Computed values

| formula | symmetry | theory | magnetic moment [μB per atom] |
|---|---|---|---|
| O4SbTa | Pna21 | HSE06 hybrid DFT | 0.0 |
| InLiPtTi | F-43m | r2SCAN meta-GGA | 0.0 |
| GeLi2Se4Zn | I-4 | DFT (PBEsol) | 0.0 |
| Ca2H6MgMo | Fm-3m | r2SCAN meta-GGA | 0.0 |
| orthorhombic magnesium silicon nitride | Pna21 | r2SCANh | 0.0 |
| Cs4O7Ti2Tl2 | P21/c | r2SCAN meta-GGA | 0.0 |
| CuLi2Sb | P4/nmm | r2SCAN meta-GGA | 0.0 |
| spinel cadmium aluminum sulfide | - | r2SCAN+rVV10 | 0.0 |
| Al2LiNi | Fm-3m | r2SCAN+rVV10 | 0.0 |
| Y4ON3 | C2/m | r2SCAN meta-GGA | 0.0 |
| cotunnite-type zirconium oxide | Pnma | r2SCAN meta-GGA | 0.0 |
| NTa2Zr | P4/nmm | r2SCAN meta-GGA | 0.0 |
| Ag3Sn | Fm-3m | DFT (PBEsol) | 0.0 |
| LaNbO6Te | P-1 | HSE06 hybrid DFT | 0.0 |
| CaGeP2S6 | P1 | r2SCAN meta-GGA | 0.0 |
| SrPoO3 | Imma | vdW-DF-cx | 0.0 |
| Cs2HfLi2O4 | P42/mcm | HSE06 hybrid DFT | 0.0 |
| CdSe4SiZn | P222 | r2SCANh | 0.0 |
| CCl2KY2 | P63/mmc | r2SCAN meta-GGA | 0.0 |
| Ba3CoN3 | P63/m | r2SCAN meta-GGA | 0.0 |
| B4Mg3O | P-3m1 | r2SCAN meta-GGA | 0.0 |
| LuCuAl4 | I4/mmm | r2SCAN meta-GGA | 0.0 |
| Lu4In2O9 | P-3c1 | HSE06 hybrid DFT | 0.0 |
| NTa3Zn3 | Fd-3m | r2SCAN meta-GGA | 0.0 |
| CsCuHfSe3 | Cmcm | HSEsol | 0.0 |
| KNaTlBi | F-43m | r2SCAN+rVV10 | 0.0 |
| Ga3Ni3Si4 | Im-3m | r2SCAN meta-GGA | 0.0 |
| BiIrTi | F-43m | r2SCAN meta-GGA | 0.0 |
| SSb4SeSr8 | I-4 | r2SCAN+rVV10 | 0.0 |
| Bi2Gd2O12Ti3 | Pc | r2SCAN+U | 0.0 |
| Bi2F9O6Y5 | C2 | r2SCAN meta-GGA | 0.0 |
| AlMoO6Y2 | P21/c | r2SCAN+U | 0.0 |